{"compound": "tetragonal N4NbTiZr2", "space_group": "P4mm, tetragonal", "system": "(110) face, film thickness 8.9 Å", "method": "DFT (PBEsol)", "density of states within about 0.2 eV of the Fermi level [states/eV per atom]": 0.393}
{"compound": "triclinic BiGeTe3", "space_group": "P-1, triclinic", "system": "Ga-on-Ge substitution, site fraction 1/6", "method": "DFT (r2SCAN)", "substitution energy [eV]": -0.8}